Computed values

- single Co adatom on Rh(111) with both in-plane lattice constants reduced by 3%: DFT-PBEsol d_min(adatom–Rh) at the saddle point of the lowest-energy hopping path 2.28 angstrom, saddle-point height over the outermost atom of the clean surface, lowest-energy hopping path 1.84 angstrom, Bader charge at the transition state of the lowest-barrier hop 0.33 e, abs(ms) of the adatom from Hirshfeld partitioning, saddle point of the lowest-barrier hop 2.11 μ_B
- a-InGaZnO₄ (cooling rate 3 K/ps), O atom (bonded to 2 In, 1 Ga and 1 Zn; 2.96 Å from the defect) at an O vacancy with one H 2.3 Å away (charge -1; as H on metal; the missing O was bonded to 2 In and 1 Ga; the metals nearest to the vacant site are Ga at 1.4 Å, In at 1.8 Å, In at 2.2 Å, Ga at 3.3 Å and Zn at 3.5 Å): DFT-r2SCAN (remark: such values missed their lab check; a learned potential made the glass; metals trap two of the electrons, and in HSE06 such forms are almost never as stable as charge +1) oxygen-17 quadrupolar coupling C_Q -2.53 MHz, EFG tensor asymmetry 0.34